DFT-HSE06 run on Zn2Hg2SeS3 (space group P1), on the lattice of Zn2Cd2SeS3 finished: average nearest-neighbor distance = 2.421 Å, ⟨d⟩ from the Hg site to its 4 NNs = 2.583 Å